DFT results

tungsten molybdenum sulfide WMoS4 in P-6m2 / DFT-HSE06 / assured hole DOS mass mdh calculated with the HSE06 hybrid functional: 0.59 m₀ / average in-plane hole effective mass (HSE06): 0.51 m₀